Simulation summary

Formula; System; Method; Remark; O 1s BE shift (initial state only) vs. mean O BE of the defect-free film [eV]; Initial-state ΔBE(O 1s) vs. the same atom without the defect [eV]
amorphous Ga-Zn oxide (Ga:Zn = 1:1); "O atom (bonded to 1 Ga and 2 Zn; to 2 Ga and 1 Zn without the defect; 1.66 Å from the defect) at an O vacancy (charge +2; the missing O was bonded to 1 Ga and 2 Zn; nearest metals Ga at 1.8 Å, Zn at 2.1 Å, Zn at 2.2 Å, Ga at 3.2 Å and Zn at 3.5 Å)"; r2SCAN meta-GGA; "not checked against measurements; a learned potential made the glass; without the cell's charged background, about 0.2 eV higher per unit of positive charge; with the core hole its sign may differ"; 0.20; -0.26